Simulation summary

Calculations on CoU2O6 (space group Immm) with r2SCAN+U yield a crystal density of 9.56 g/cm3.
With DFT-r2SCAN, we obtain for NeO4Rb2Sr (space group I-42d) a crystal density of 4.01 g/cm3, an energy relative to competing phases of 31 meV atom⁻¹ and an atomization energy per atom of 3.18 eV per atom.
Calculations on BCeNi3Rh (space group P6/mmm) with DFT-r2SCAN yield a crystal density of 9.15 g/cm3, an energy relative to competing phases of 39 meV atom⁻¹, an atomization energy per atom of 5.41 eV per atom and a density of states at the Fermi energy of 0.86 per eV per atom.
Calculations on CaNi3Al2 (space group P6/mmm) with DFT-r2SCAN yield a crystal density of 5.01 g/cm3, an energy relative to competing phases of 11 meV atom⁻¹, an atomization energy per atom of 4.35 eV per atom and a density of states at the Fermi energy of 0.41 per eV per atom.
With DFT-r2SCAN, we obtain for NaTlS2 (space group Fdd2) a crystal density of 5.00 g/cm3 and an atomization energy per atom of 2.95 eV per atom.
Calculations on Na5O8SV (space group P-42m) with DFT-r2SCAN yield a crystal density of 2.37 g/cm3 and an atomization energy per atom of 4.51 eV per atom.
Calculations on nickel(II) titanate (NiTiO3) (space group C2) with r2SCAN+U yield a crystal density of 4.74 g/cm3. Experiment gives NiTiO3 (hexagonal, R-3) a density of 5 g/cm³ (298 K).
With r2SCAN+rVV10, we obtain for Ag2BeI4 (space group I-42m) a crystal density of 5.27 g/cm3, an energy relative to competing phases of 51 meV atom⁻¹ and an atomization energy per atom of 2.67 eV per atom.
Calculations on Ba3InO (space group Pm-3m) with r2SCAN+rVV10 yield a crystal density of 5.49 g/cm3, an atomization energy per atom of 3.87 eV per atom and a density of states at the Fermi energy of 0.694 per eV per atom.
Calculations on AuCs2F6Na (space group P4/mmm) with r2SCAN+rVV10 yield a crystal density of 5.60 g/cm3, an energy relative to competing phases of 27 meV atom⁻¹ and an atomization energy per atom of 3.53 eV per atom.
Calculations on Rb2CuVS4 (space group Fddd) with r2SCAN+rVV10 yield a crystal density of 3.32 g/cm3, an energy relative to competing phases of 12 meV atom⁻¹ and an atomization energy per atom of 4.08 eV per atom.
With DFT-r2SCAN, we obtain for GePd6Sn2 (space group P-62m) (non-spin-polarized) a crystal density of 10.66 g/cm3, an atomization energy per atom of 4.44 eV per atom and a density of states at the Fermi energy of 0.20 per eV per atom.
Calculations on Hf7SeTi2 (space group P-6m2) with DFT-r2SCAN yield a crystal density of 11.30 g/cm3, an energy relative to competing phases of 64 meV atom⁻¹, an atomization energy per atom of 5.87 eV per atom and a density of states at the Fermi energy of 0.59 per eV per atom.
Calculations on TaVSi (space group I4/mmm) with DFT-r2SCAN yield a crystal density of 9.89 g/cm3, an atomization energy per atom of 6.38 eV per atom and a density of states at the Fermi energy of 0.56 per eV per atom.
Calculations on PdScSi (space group P-62m) with DFT-r2SCAN yield a crystal density of 6.08 g/cm3, an energy relative to competing phases of -23 meV atom⁻¹, an atomization energy per atom of 5.27 eV per atom and a density of states at the Fermi energy of 0.53 per eV per atom.
With DFT-r2SCAN, we obtain for As2FeNi (space group Pmn2_1) a crystal density of 7.77 g/cm3, an energy relative to competing phases of 39 meV atom⁻¹, an atomization energy per atom of 3.94 eV per atom and a density of states at the Fermi energy of 0.31 per eV per atom.
With r2SCAN+U, we obtain for Cr3Fe3O8 (space group P-42m) a crystal density of 5.02 g/cm3 and an energy relative to competing phases of 6 meV atom⁻¹.
With DFT-r2SCAN, we obtain for Ag2BaP4 (space group I4/mmm) a crystal density of 5.06 g/cm3, an energy relative to competing phases of 142 meV atom⁻¹, an atomization energy per atom of 3.40 eV per atom and a density of states at the Fermi energy of 0.32 per eV per atom.
With DFT-r2SCAN, we obtain for CaCdO2 (space group I4_1/amd) a crystal density of 5.74 g/cm3, an energy relative to competing phases of -6 meV atom⁻¹ and an atomization energy per atom of 4.46 eV per atom.
Calculations on AgMn6Ru2 (space group I4/mmm) with DFT-r2SCAN yield a crystal density of 8.22 g/cm3, an atomization energy per atom of 3.96 eV per atom and a density of states at the Fermi energy of 0.63 per eV per atom.
With DFT-r2SCAN, we obtain for AgGaSiTe4 (space group I-4) a crystal density of 5.47 g/cm3, an energy relative to competing phases of -6 meV atom⁻¹ and an atomization energy per atom of 3.02 eV per atom.
With r2SCAN+U, we obtain for LiCo2MnO4 (space group P-1) a crystal density of 5.42 g/cm3.
With r2SCAN+rVV10, we obtain for BiKPt3S2 (space group R-3m) a crystal density of 8.92 g/cm3, an energy relative to competing phases of 219 meV atom⁻¹, an atomization energy per atom of 4.40 eV per atom and a density of states at the Fermi energy of 0.69 per eV per atom.
With DFT-r2SCAN, we obtain for Mn2N4Ta (space group Fd-3m) a crystal density of 7.73 g/cm3, an atomization energy per atom of 5.48 eV per atom and a density of states at the Fermi energy of 0.254 per eV per atom.